Simulation summary

Crystal  Symmetry  Method  Calculated bandgap [eV]  experiment
YAlTe<sub>3</sub>  Ama2, No. 40  HSE06  1.62  -
V5Al8  Fmm2  r2SCAN  0.00  V5Al8 (I-43m): band gap = 0 eV (metallic, no gap)
LiBe<sub>4</sub>P<sub>3</sub>  R-3m, No. 166  r2SCAN  1.10  -
C<sub>10</sub>H<sub>8</sub>O<sub>8</sub>Zn  C2/c, No. 15  r2SCAN+rVV10  2.24  -